Li2HgSiTe4 (I-42m) by hybrid DFT (HSE06) => volume 30.4 Å³ per atom